r2SCAN+rVV10 gives Ga6 Se1 Te8 (#156) a theoretical density of 6.414 g/cc, an average nearest-neighbor distance of 2.743 Å, a unit-cell edge length a of 4.003 Å, a c-axis lattice parameter of 28.32 Å and an average distance from the Ga site to its 6 nearest neighbors of 2.830 Å.

vdW-DF-C09 predicts that Cu2 Ge1 Sb2 Sr1 (#164) (+1% equibiaxial strain in (0001)) has a density of states within about 0.2 eV of the Fermi energy of 0.130 states/eV per atom.

r²SCAN gives Br12 Cu2 Si1 Sn1 (#2) a formation energy of -0.6 eV atom⁻¹.

TASK predicts that InSiS3 (P-31m) (remark: doubtful) has a CBM effective mass of 0.31 m_e.

r²SCAN predicts that C1 Mo2 N2 Nb2 (#44) has a theoretical density of 8.559 g/cc, an average nearest-neighbor distance of 2.153 Å, a unit-cell edge length a of 4.309 Å, a lattice parameter b of 4.344 Å, a c-axis lattice parameter of 8.660 Å and an average distance from the Mo site to its first coordination shell of 2.183 Å.

MACE-MPA-0 (machine-learned potential) gives Mo1 Ta5 (#164) (remark: without LO-TO splitting) a highest optical phonon frequency at Γ of 173 cm-1.

PET-OMat-S (machine-learned potential) gives Co3 Ir1 P4 Ti4 (#215) (remark: without LO-TO splitting) a highest optical phonon frequency at Γ of 410 cm-1.

HSEsol predicts that Mg1 Pt9 Zr2 (#123) has a density of states within about 0.4 eV of the Fermi energy of 0.413 states/eV per atom.

PET-OMAD-S (machine-learned potential) gives Ag3 Na2 P2 Rb1 (#166) a lowest zone-center optical phonon frequency (negative if imaginary) of 55.43 cm-1.

HSE06+D3(BJ) gives Mo2 Se6 Ti1 (#156) ([1-100], [11-20] shear strain component = +5.4%) a theoretical VBM–CBM gap of 0.0 eV.

PBEsol predicts that A15 V3Co (+3% strain along [110], no Poisson relaxation) (remark: doubtful: the average over energy may be far from the value at the Fermi level itself, and can even change the other way) has a density of states within about 0.2 eV of the Fermi energy of 0.804 states/eV per atom.

PBEsol predicts that La2AgPtGa4Al8 (I4/mmm) has a V/N of 19 Å³/atom.

HSE06 gives Mn1 O6 Pb1 W1 (#149) a max. atomic spin moment ms of 2.959 Bohr magnetons.

MACE-MPA-0 (machine-learned potential) gives Cs1 S2 Sc1 (#194) (cell parameters taken from CsTmS2) a B0 of 31 GPa.

PBEsol predicts that Cl1 K2 N2 (#12) (+0.75% [100] uniaxial strain) has a density of states within about 0.2 eV of the Fermi energy of 0.536 states/eV per atom, an energy relative to the unstrained structure of 0.074 meV/atom and a uniaxial stress (tension positive) of 0.147 GPa.

HSE06 predicts that As6 Cu4 N12 O1 (#217) (under 3 GPa) has a max. atomic spin moment ms of 0.548 Bohr magnetons.